At the transition-state theory on RPBE//r2SCAN+rVV10 level, the etch step (*N)SiF3 + H2O(g) → *NH + SiF3(OH)(g) (H2O breaking the last Si-N back bond; once the site has reacted with 2 HF) on OH/NH-terminated β-Si3N4(0001) (6.0 OH/nm², 6.0 NH/nm²) (simulation box with 1.50 nm² in-plane area) (remark: r2SCAN+rVV10 missed its lab check on barriers; the surface is metastable, as it has a lower form) shows a common logarithm of the rate in s⁻¹ per empty site for crossing the barrier from the gas at 1 Torr and 25 °C of -22.9, a common logarithm of the rate in s⁻¹ per empty site for crossing the barrier from the gas at 1 Torr and 250 °C of -12.5 and a common logarithm of the rate in s⁻¹ per empty site for crossing the barrier from the gas at 1 Torr and 600 °C of -6.8.

According to transition-state theory on HSE06-D3(BJ)//r2SCAN+rVV10, the etch step (*Si)3SiCl + MeOH(g) → (*Si)3Si(OCH3) + HCl(g) (MeOH replacing Cl) on Si(111) with a monolayer of Cl (one on each outermost Si atom) (simulation box with 1.15 nm² in-plane area) (remark: r2SCAN+rVV10 missed its lab check on barriers) has a common logarithm of the rate in s⁻¹ per empty site for crossing the barrier from the gas at 1 Torr and 25 °C of -26.9, a common logarithm of the rate in s⁻¹ per empty site for crossing the barrier from the gas at 1 Torr and 250 °C of -15.1, a common logarithm of the rate in s⁻¹ per empty site for crossing the barrier from the gas at 1 Torr and 600 °C of -8.6, a log10 of the rate constant in s⁻¹ for reaction from the adsorbed state at 25 °C of -19.0 and a log10 of the rate constant in s⁻¹ for reaction from the adsorbed state at 250 °C of -6.3.

According to transition-state theory on r2SCAN+rVV10, the etch step (*O)3Si(OH) + HCl(g) → (*O)3SiCl + H2O(g) (HCl replacing OH) on amorphous SiO2 with 4.1 OH per nm² (at a site where one Si atom starts bonded to O at 1.59, O at 1.61, O at 1.64, O at 1.65 Å, 1.45 nm² cell) (remark: this method missed its lab check on barriers; a lower path may exist; one patch of a glass that a learned potential made; one site of one small amorphous model; the surface is metastable, as it has a lower form) has a log10 of the pseudo-first-order rate constant in s⁻¹ per free site, from the gas at 1 Torr and 25 °C of -13.9, a log10 of the pseudo-first-order rate constant in s⁻¹ per free site, from the gas at 1 Torr and 250 °C of -6.9, a log10 of the pseudo-first-order rate constant in s⁻¹ per free site, from the gas at 1 Torr and 600 °C of -3.0, a log10 of the rate constant (s⁻¹) from the adsorbed state at 25 °C of -12.1, a log10 of the rate constant (s⁻¹) from the adsorbed state at 250 °C of -1.5 and a log10 of the rate constant (s⁻¹) from the adsorbed state at 600 °C of 4.1.

According to transition-state theory on r2SCAN+rVV10, the reaction SiH4(g) → SiH3* + H* (dissociative adsorption) at the two atoms of one dimer (bare Ge and bare Ge) on clean, fully strained Si0.5Ge0.5(001)-2×1, lattice-matched in plane to Si (strain −2.0%) (slab model with a 2.36 nm² lateral cell) (remark: this method missed its lab check on barriers; one random arrangement of the alloy) has a lg(r/s⁻¹) per free surface site, gas → TS, 1 Torr, 400 °C of 0.9, a lg(r/s⁻¹) per free surface site, gas → TS, 1 Torr, 600 °C of 1.4, a lg(r/s⁻¹) per free surface site, gas → TS, 1 Torr, 800 °C of 1.9, a lg(r/s⁻¹) per free surface site, gas → TS, 1 Torr, 1000 °C of 2.2, a log10 of the rate constant in s⁻¹ from the adsorbed state at 400 °C of 7.6 and a log10 of the rate constant in s⁻¹ from the adsorbed state at 600 °C of 8.6.

According to transition-state theory on r2SCAN+rVV10, the reaction AsH3(g) + Cl* → AsH2* + HCl(g) (exchange with a surface group; the two bonds swap partners) at a surface Ge atom on Cl-terminated Ge(111) (slab model with a 1.25 nm² lateral cell) (remark: not checked against measurements) has a lg(r/s⁻¹) per free surface site, gas → TS, 1 Torr, 300 °C of -10.8, a lg(r/s⁻¹) per free surface site, gas → TS, 1 Torr, 400 °C of -8.9 and a lg(r/s⁻¹) per free surface site, gas → TS, 1 Torr, 500 °C of -7.5.

At the transition-state theory on RPBE//r2SCAN+rVV10 level, the reaction AsH3(g) → AsH2* + H* (dissociative adsorption; AsH2 goes to the Si atom and H to the C atom) at the two atoms of one dimer (bare Si and bare C) on clean Si(001)-2×1 (2.36 nm² cell) (remark: r2SCAN+rVV10 missed its lab check on barriers) shows a lg(r/s⁻¹) per free surface site, gas → TS, 1 Torr, 400 °C of -0.9, a lg(r/s⁻¹) per free surface site, gas → TS, 1 Torr, 600 °C of 0.0, a lg(r/s⁻¹) per free surface site, gas → TS, 1 Torr, 800 °C of 0.6 and a lg(r/s⁻¹) per free surface site, gas → TS, 1 Torr, 1000 °C of 1.0.

At the transition-state theory on HSE06-D3(BJ)//r2SCAN+rVV10 level, the reaction Al(CH3)3(g) + H* → Al(CH3)2* + CH4(g) (exchange with a surface group; the molecule's C atom bonds to the surface group's H atom, and the rest of the molecule stays on the surface) at a surface P atom on H-passivated InP(001) with a 2×2 reconstruction (1 H/dimer, cell area 1.39 nm²) (remark: not checked against measurements) shows a lg(r/s⁻¹) per free surface site, gas → TS, 1 Torr, 400 °C of 2.8, a lg(r/s⁻¹) per free surface site, gas → TS, 1 Torr, 550 °C of 2.4, a lg(r/s⁻¹) per free surface site, gas → TS, 1 Torr, 700 °C of 2.1, a log10 of the rate constant in s⁻¹ from the adsorbed state at 400 °C of 6.2, a log10 of the rate constant in s⁻¹ from the adsorbed state at 550 °C of 7.4 and a log10 of the rate constant in s⁻¹ from the adsorbed state at 700 °C of 8.2.

According to transition-state theory on RPBE//r2SCAN+rVV10, the reaction SiH4(g) → SiH3* + H* (dissociative adsorption) at the two atoms of one dimer (bare Si and bare Si) on clean Si0.25Ge0.75(001)-(2×1) (slab model with a 2.51 nm² lateral cell) (remark: r2SCAN+rVV10 missed its lab check on barriers; one random arrangement of the alloy) has a lg(r/s⁻¹) per free surface site, gas → TS, 1 Torr, 300 °C of -1.0, a lg(r/s⁻¹) per free surface site, gas → TS, 1 Torr, 400 °C of -0.4 and a lg(r/s⁻¹) per free surface site, gas → TS, 1 Torr, 500 °C of 0.0.